First-principles data

crystal	space group	case	functional	remark	E$_{d}$ (any lasting lattice damage) [eV]	displacement threshold energy E$_{d}$ for creating a Frenkel pair of any atom [eV]
cubic GaP	F$\bar{4}$3m	gallium recoil atom, 4 P nearest neighbours, 144-atom supercell at 0 K, initial velocity ~3° from [$\bar{1}$$\bar{1}$$\bar{1}$] and 68° from the vector to one of those neighbours, aimed to miss the P atom 4.0 Å ahead by 2.1 Å	r2SCAN molecular dynamics	not checked against measurements	9.52	9.52